Computed values

| Formula | Symmetry | Case | Functional | Remark | CBM effective mass [m_e] |
|---|---|---|---|---|---|
| Al<sub>4</sub>GaInSe<sub>6</sub> | #8 | - | r2SCAN+D3(BJ) | doubtful | 0.33 |
| LaH<sub>2</sub>I | #166 | - | HSE06+D3 | - | 1.46 |
| Tl<sub>2</sub>HSBr | #11 | - | r2SCAN | - | 0.33 |
| Sc<sub>4</sub>Rb<sub>3</sub>CsS<sub>8</sub> | #160 | - | WC | - | 0.74 |
| RbK2NbO4 | I-42m | - | HSE06 | - | 0.59 |
| SnSi5N8 | Pm | - | PBEsol+D3(BJ) | - | 0.64 |
| ScPO<sub>3</sub> | #160 | - | SOGGA11 | doubtful | 4.50 |
| AuAgK<sub>2</sub>S<sub>2</sub> | #12 | - | optB86b-vdW | - | 0.46 |
| tetragonal BiOCl | P4/nmm | sheet, 2 layers | rev-vdW-DF2 | - | 0.28 |
| InGa3AlP5 | Cm | - | LDA | - | 0.11 |
| Zn2Sn2SiGeO10 | C2 | - | LDA | - | 0.30 |
| SnSr<sub>2</sub>P<sub>2</sub> | #36 | - | r2SCAN | - | 0.31 |
| SiBiTe3 | P-31m | - | HSEsol | - | 0.25 |
| In<sub>2</sub>CaSr<sub>2</sub>As<sub>4</sub> | #12 | - | PBEsol | doubtful: the gap is so narrow that the bands may be inverted | 0.31 |
| Cs2KMoBr6 | Fm-3m | - | PBEsol | doubtful | 1.53 |
| K<sub>4</sub>Cs<sub>2</sub>IBr<sub>5</sub> | #65 | - | r2SCAN | - | 0.40 |